Calculated properties

Crystal; Space group; Case; Method; Result
LaZn2Al2; I4/mmm, No. 139; -; DFT (r2SCAN); E_f -0.51 eV/atom
Ni2GeTe3; P21, No. 4; -; r2SCAN+rVV10; atomic volume 19.9 Å3/atom
ε-Bi2O3; Pccn; (110) surface; DFT (r2SCAN); surface energy per unit area 0.20 J/m2
TiRuTe; F-43m, No. 216; temperature: 300, bands: hse06, carriers: holes, doping: 19; phonons at Γ and the response to a field (r2SCAN); "relative permittivity ε_r (static, AMSET input) 29.3; polar phonon effective energy ħω_eff 37 meV"